crystal	symmetry	system	theory	remark	result
FeSe	P63/mmc	at 3 GPa	WC	doubtful	lowest optical phonon at the zone centre (negative if imaginary) 122.4 cm⁻¹
HfSnS3O	Cm	+3.6% uniaxial strain along [010]	r2SCAN	-	mean electron mass 0.42 m_e
BaSrHf2O6	Cmmm, No. 65	-	PBEsol	-	mean electron mass 0.48 m_e
MnNiSSe	Pmc21, No. 26	-0.5% [100] uniaxial strain	PBEsol	-	lattice constant a 3.706 Å; lattice constant b 5.611 Å; lattice constant c 6.533 Å; density 5.493 g/cm³; mean distance to the nearest neighbour 2.208 Å; shortest distance from Se to its first shell of neighbours 2.348 Å